First-principles data

binary-encounter-Bethe (BEB) theory on G0W0 levels//ωB97X-D3(BJ) predicts that gaseous BMe(NEtMe) (name: (ethylmethylamido)(methyl)boron) (remark: not checked against measurements) has an electron-impact ionization rate coefficient (Maxwellian electrons, kT = 2 eV) of 6.8e-16 m³/s, an electron-impact ionization rate coefficient (Maxwellian electrons, kT = 3 eV) of 4.2e-15 m³/s, an electron-impact ionization rate coefficient (Maxwellian electrons, kT = 5 eV) of 2.4e-14 m³/s and an electron-impact ionization rate coefficient (Maxwellian electrons, kT = 10 eV) of 1.2e-13 m³/s.